Calculated properties

MgBaPCl (P4/nmm) by MACE-MPA-0 (machine-learned potential) => elastic constant C11 52.87 GPa, elastic constant C12 63.56 GPa, elastic constant C13 25.07 GPa, elastic constant C33 82.20 GPa, elastic constant C44 9.34 GPa
KSn$_{2}$ intermetallic (Fd-3m), in the KBi$_{2}$ lattice by PBE+D3(BJ) (remark: doubtful) => density of states within about 0.2 eV of the Fermi level 0.985 states/eV per atom